Calculated properties

Within SevenNet-l3i5 (machine-learned potential), Mg$_{3}$La$_{3}$Pd$_{2}$In intermetallic (space group P$\bar{6}$2m) is found to have a softest optical mode frequency at q = 0 (negative if unstable) of 37.68 cm^-1.
Within DFT (PBEsol), NbRhAu (space group I4mm) is found to have a softest optical mode frequency at q = 0 (negative if unstable) of 121.4 cm^-1.
Within PET-OMAD-S (machine-learned potential), RbKCaH4 (space group I4mm) is found to have a softest optical mode frequency at q = 0 (negative if unstable) of 72.59 cm^-1.
Within PET-MAD-S 1.6 (machine-learned potential), SrPdGa$_{2}$ intermetallic (space group R$\bar{3}$m) is found to have a softest optical mode frequency at q = 0 (negative if unstable) of 43.62 cm^-1.
Within DFT (PBEsol), CrIr$_{2}$Rh intermetallic (space group I$\bar{4}$m2) is found to have a softest optical mode frequency at q = 0 (negative if unstable) of 129.5 cm^-1.
Within PET-OMat-S (machine-learned potential), Ba$_{2}$HgAsSb (space group P2$_{1}$/m) is found to have a softest optical mode frequency at q = 0 (negative if unstable) of 30.39 cm^-1.
Within SevenNet-l3i5 (machine-learned potential), CaMgCu (space group P-62m) is found to have a softest optical mode frequency at q = 0 (negative if unstable) of 84.62 cm^-1.
Within PET-MAD-S 1.6 (machine-learned potential), Nb3W (space group R-3m) is found to have a softest optical mode frequency at q = 0 (negative if unstable) of 119.9 cm^-1.
Cr$_{5}$Al intermetallic (space group P4/mmm) was studied in MACE-MPA-0 (machine-learned potential), where its softest optical mode frequency at q = 0 (negative if unstable) equals 110.0 cm^-1.
Within PET-OMat-S (machine-learned potential), HfTi6Sn4 (space group R-3m) is found to have a softest optical mode frequency at q = 0 (negative if unstable) of 57.00 cm^-1.
Within DFT (PBEsol), Y$_{6}$C$_{2}$PS$_{3}$ (space group C2/m) is found to have a softest optical mode frequency at q = 0 (negative if unstable) of 129.0 cm^-1.
Within DFT (PBEsol), RbO$_{4}$Br (space group Pnma) is found to have a softest optical mode frequency at q = 0 (negative if unstable) of 25.92 cm^-1.
Within DFT (PBEsol), yttrium zirconium arsenide (Y$_{2}$ZrAs$_{3}$) (space group I4/mmm) is found to have a softest optical mode frequency at q = 0 (negative if unstable) of 81.39 cm^-1.
titanium aluminum vanadium carbide (TiAlV$_{2}$C$_{4}$) (space group C2/m) was studied in DFT (PBEsol), where its softest optical mode frequency at q = 0 (negative if unstable) equals 207.2 cm^-1.
Within DFT (PBEsol), ScHfCu (space group I4mm) is found to have a softest optical mode frequency at q = 0 (negative if unstable) of 126.0 cm^-1.
Within PET-OMat-S (machine-learned potential), Ti3TaIn2 (space group P4/mmm) is found to have a softest optical mode frequency at q = 0 (negative if unstable) of 88.74 cm^-1.
Within DFT (PBEsol), BaAu$_{2}$GaAl intermetallic (space group I$\bar{4}$m2) is found to have a softest optical mode frequency at q = 0 (negative if unstable) of 61.81 cm^-1.
NbMo2 (space group I4/mmm) was studied in optPBE-vdW, where its softest optical mode frequency at q = 0 (negative if unstable) equals 185.6 cm^-1.
Within Stillinger-Weber (force field), ordered Hg$_{0.25}$Zn$_{0.75}$S$_{0.25}$Te$_{0.75}$ (space group P3m1) is found to have a softest optical mode frequency at q = 0 (negative if unstable) of 35.82 cm^-1.
Ti4Ru5Si (space group P4/mmm) was studied in DFT (PBEsol), where its softest optical mode frequency at q = 0 (negative if unstable) equals 69.72 cm^-1.
Rh$_{2}$Co$_{3}$ intermetallic (space group I4/mmm) was studied in DFT (PBEsol), where its softest optical mode frequency at q = 0 (negative if unstable) equals 127.3 cm^-1.
platinum nickel boride (Pt$_{2}$Ni$_{3}$B$_{2}$) (space group C2/m) was studied in DFT (PBEsol), where its softest optical mode frequency at q = 0 (negative if unstable) equals 99.37 cm^-1.
TiRu3P2 (space group Pmc21) was studied in PET-MAD-S 1.6 (machine-learned potential), where its softest optical mode frequency at q = 0 (negative if unstable) equals 87.30 cm^-1.
Within DFT (PBEsol), Hf2ZrC2N (space group P-3m1) is found to have a softest optical mode frequency at q = 0 (negative if unstable) of 103.0 cm^-1.